Calculated properties

1. intermediate of the gas-phase ligand exchange Hf(N(CH3)2)4 + AlCl3 → Hf(N(CH3)2)3Cl + Al(N(CH3)2)Cl2, 2S+1 = 1, both reactant-side and product-side bonds present: PBE0-D3(BJ)//ωB97X-D3(BJ) (remark: not checked against measurements) enthalpy at 298 K relative to the separated reactants -210.3 kJ/mol
2. otherwise H-covered 3C-SiC(001)-2×1, reaction H(g) + NH2* → NH* + H2(g) (abstraction by a radical) at a surface Si atom, a neighbouring Si bears H, 1.52 nm² cell: transition-state theory on r²SCAN+rVV10 (remark: this method missed its lab check on barriers; an electron probably moves on adsorption; the surface has already gained unpaired spins) log10 of the rate constant of crossing the barrier in s⁻¹ (from the adsorbed state, 1100 °C) 10.9, log10 of the rate constant of crossing the barrier in s⁻¹ (from the adsorbed state, 1350 °C) 11.4, log10 of the rate constant of crossing the barrier in s⁻¹ (from the adsorbed state, 1600 °C) 11.8
3. PtAl<sub>2</sub> (Fm-3m, No. 225), zinc substituting for aluminum: optB86b-vdW on r²SCAN geometries (remark: not checked against measurements) solution energy (against bulk Zn and bulk Al) 0.81 eV
4. near-interfacial V_O in an amorphous HfO<sub>2</sub>/Al<sub>2</sub>O<sub>3</sub> bilayer, both layers amorphous, z = 5.0 Å into amorphous Al<sub>2</sub>O<sub>3</sub>, with z = 0 at interface 1: r²SCAN (remark: one site in one model; a metastable level in HSE06; includes a wider rearrangement of the stack; a lower state of another sort isn't counted; an unsure charge correction; a lower structure may be missing; the same calculation in HSE06 missed its lab check) transition level above valence band of amorphous HfO2 (+2/+1) 3.01 eV
5. extra bismuth atom in porous organosilicate glass (SiCOH) with a 2:3 methyl-to-Si ratio, charge state +1, ground-state site in each structural model, averaged over models: r²SCAN (remark: this method missed its lab check; the glass is a bond-switching model) distance from Bi to its nearest atom 2.03 Å
6. amorphous In-Ga-Zn oxide (In:Ga:Zn = 3:1:1), O atom (bonded to 3 In; 2.64 Å from the defect) at interstitial H (charge -1; as a hydroxyl; nearest metals In at 2.6 Å, Zn at 2.8 Å, In at 2.8 Å, In at 2.9 Å and In at 3.0 Å): r²SCAN (remark: not checked against measurements; a learned potential made the glass; it may ionize in a larger cell; metals trap two of the electrons, and in HSE06 such forms are almost never as stable as charge +1; includes a lasting rearrangement of the glass; without the cell's charged background, about 0.2 eV higher per unit of positive charge; with the core hole its sign may differ) initial-state O 1s binding-energy shift (relative to its element's mean in the defect-free film) -0.33 eV, initial-state O 1s binding-energy shift (relative to the same atom without the defect) -0.16 eV
7. W(CH<sub>3</sub>)<sub>6</sub> + SiH<sub>2</sub>Cl<sub>2</sub> → W(CH<sub>3</sub>)<sub>5</sub>Cl + SiH<sub>2</sub>ClCH<sub>3</sub> (gas-phase ligand exchange): r²SCAN-D4//ωB97X-D3(BJ) (remark: not checked against measurements) activation enthalpy at 298 K (from separated reactants, singlet path) 131.1 kJ/mol
8. clean AlN(000-1)-(2×2) surface with Al adatoms, reaction N2H4(g) → NH2* + NH2* (dissociative adsorption; NH2 goes to the Al adatom and NH2 to the N rest atom) at an adatom and the nearest rest atom (bare Al and bare N), 1.00 nm² surface cell: ωB97M-V//r²SCAN+rVV10 (remark: r2SCAN+rVV10 missed its lab check on barriers) activation barrier (from the adsorbed state) 1.73 eV, transition-state energy (relative to the separated reactants) -0.51 eV, reverse barrier 2.84 eV
9. amorphous Ga-Zn mixed oxide with a molar Ga-to-Zn ratio of 5:1, Ga atom (bonded to 4 O at 1.81 to 1.90 Å), no defects, quench #4: LAK on r²SCAN geometries (remark: such values missed their lab check; a learned potential made the glass) quadrupole coupling C_Q of ⁷¹Ga -19.2 MHz
10. CuInP<sub>2</sub>S<sub>6</sub>-type monolayer of CuGaP<sub>2</sub>S<sub>6</sub>, without the polar distortion, lattice held at that of the polar form: HSE06 on r²SCAN+rVV10 geometries (remark: not checked against measurements) energy relative to the polar form 210.92 meV per 10-atom cell
11. rutile GeO<sub>2</sub> (P4<sub>2</sub>/mnm, No. 136), interstitial palladium: DD-RSH-CAM (remark: a lower state may be missing; less sure for a partly filled d or f shell; the host's gap may be too wide; this method missed its lab check) transition level above valence band (+4/+3) 1.29 eV, transition level below conduction band (+4/+3) 3.90 eV, transition level above valence band (+3/+2) 2.54 eV, transition level below conduction band (+3/+2) 2.66 eV, transition level above valence band (+2/+1) 3.58 eV, transition level below conduction band (+2/+1) 1.62 eV
12. an extra Cr atom in amorphous InGaZnO4, charge +3, mean over cells: r²SCAN (remark: a learned potential made the glass) Bader charge of Cr (at the transition state of migration) 1.79 e, net spin moment (at the transition state of migration) 3 μB, distance from Cr to its nearest atom (at the transition state of migration) 1.78 Å, strain energy of the glass (at the transition state of migration) 6.87 eV
13. amorphous indium gallium zinc oxide with an atomic ratio of In:Ga:Zn = 3:2:1, O atom (bonded to 2 In and 1 Ga; 3.16 Å from the defect) at an O vacancy holding two H (charge +2; as one H on metal and a hydroxyl; the missing O was bonded to 2 In and 1 Ga; nearest metals In at 2.0 Å, In at 2.1 Å, Ga at 2.8 Å, Ga at 3.0 Å and Ga at 3.4 Å): r²SCAN (remark: not checked against measurements; a learned potential made the glass; without the cell's charged background, about 0.2 eV higher per unit of positive charge; with the core hole its sign may differ) initial-state O 1s binding-energy shift (relative to its element's mean in the defect-free film) -0.28 eV, initial-state O 1s binding-energy shift (relative to the same atom without the defect) -0.12 eV
14. scission of surface-bound CHCCHCO into surface-bound CHCCH and CO on Rh(100): optB88-vdW//rev-vdW-DF2 (remark: the same calculation in rev-vdW-DF2 missed its lab check) activation barrier from the adsorbed reactant 0.68 eV, energy of the transition state relative to the gas-phase reactant -3.64 eV
15. hexagonal La<sub>2</sub>O<sub>3</sub> (P-3m1, No. 164), yttrium substituting for lanthanum, charge -1, spin 1/2, about Cs symmetry, nucleus: Y with 7 O at 2.22 to 2.95 Å, part of the defect, 5.22 Å from the atom with the most spin: DD-PBE0 on HSE06 geometries (remark: the defect's images may have set the spin's place) net spin on the atom (in its Voronoi cell) 0.062 electrons
16. GaSb (F-43m) with Ge on 3.12% of the Ga sites (5.5×10²⁰ cm⁻³), periodic array of neutral dopants, at the undoped r2SCAN+rVV10 lattice, no spin-orbit coupling: r²SCAN (remark: the same calculation in HSE06 missed its lab check) calculated change in the band gap on doping (between the host-like band edges) -0.062 eV
17. amorphous Ga-Zn mixed oxide with a molar Ga-to-Zn ratio of 2:1, O atom (bonded to 3 Ga; 3.43 Å from the defect) at an O vacancy (charge 0; the missing O was bonded to 2 Ga and 1 Zn; nearest metals Ga at 1.4 Å, Zn at 1.7 Å, Ga at 1.8 Å, Zn at 3.3 Å and Ga at 3.5 Å): r²SCAN (remark: not checked against measurements; a learned potential made the glass; with the core hole its sign may differ) initial-state O 1s binding-energy shift (relative to its element's mean in the defect-free film) 0.38 eV, initial-state O 1s binding-energy shift (relative to the same atom without the defect) -0.03 eV
18. Si<sub>3</sub>H<sub>8</sub>* → SiH<sub>3</sub>SiH<sub>2</sub>SiH<sub>2</sub>* + H* on CsCl-type RuSi(110), Ru/Si termination, 3.1 PF<sub>3</sub> per nm² precoverage, surface cell area 0.97 nm²: harmonic transition-state theory on rev-vdW-DF2 (remark: this method missed its lab check on clean surfaces' barriers) log10 of the reaction probability per collision from the gas (300 °C, if the layer doesn't block it) 0.0
19. diamond cubic Si (Fd-3m), B on Si's site next to Pt on Si's site, net spin 1 μB at charge 0 and 0 μB at charge -1: DD-r²SCAN transition level above valence band (0/-1) 0.73 eV, transition level below conduction band (0/-1) 0.42 eV
20. the gas-phase ion-pair formation e⁻ + Mo(vtms)(CO)5 → Mo(vtms)(CO)4⁻ + CO⁺ + e⁻, vtms: vinyltrimethylsilane: r²SCAN-D4//ωB97X-D3(BJ) (remark: not checked against measurements) thermochemical threshold energy at 0 K 13.49 eV
21. amorphous In-Ga oxide (In:Ga = 1:1), In atom (bonded to 5 O; to 4 O without the defect; 3.93 Å from the defect) at interstitial H (charge -1; as H on metal; nearest metals In at 1.8 Å, In at 2.0 Å, Ga at 3.1 Å, Ga at 3.5 Å and Ga at 3.7 Å): LAK on r²SCAN geometries (remark: such values missed their lab check, which had only other elements; a learned potential made the glass; usually not the lowest form at this charge) quadrupole coupling C_Q of ¹¹⁵In -225 MHz
22. α-cristobalite SiO<sub>2</sub> (101) with silanol number α<sub>OH</sub> = 4.9 nm⁻² (single silanols), C atom (in C4H13N2Zr; bonded to 3 H and N; C-N 1.45 Å; one of 3 alike) of the adsorbed product of the step O-Zr(NMe2)3* → O-ZrH(NMe2)2* + MeN=CH2 (earlier: Zr(NMe2)4 binds at O-H and loses NMe2 as HNMe2), surface coverage 0.61 nm⁻²: HSE06 ΔSCF on r²SCAN+rVV10 geometries (remark: not checked against measurements; the product may have lower forms) core-level C 1s binding-energy shift (relative to C bonded to 3 H and N in gaseous Zr(NMe2)4, a mean over 8 such atoms) -0.04 eV
23. ZnInGaO<sub>4</sub> (R3m, No. 160), silver substituting for zinc, ordered structure, +1 charge state: GGA-PBEsol (remark: its small supercell probably lowers the symmetry) distance from Ag to O (the 5th nearest O) 2.18 Å, stretching force constant between Ag and O (the 5th nearest O) 3.1 eV/Å²
24. aqueous complexation reaction [TiO(C<sub>2</sub>H<sub>4</sub>O<sub>2</sub>)(H<sub>2</sub>O)<sub>4</sub>]2+ + C<sub>2</sub>H<sub>4</sub>O<sub>2</sub> = [TiO(C<sub>2</sub>H<sub>4</sub>O<sub>2</sub>)<sub>2</sub>(H<sub>2</sub>O)<sub>3</sub>]2+ + H<sub>2</sub>O, ligand, in any protonation state: acetate: PBE0-D3(BJ)/SMD//B3LYP-D4 with no outer waters (remark: not checked against measurements, and ωB97M-V/SMD's mean absolute error on binding constants is 9.3 log units) log10 of the equilibrium constant at 25 °C -2.3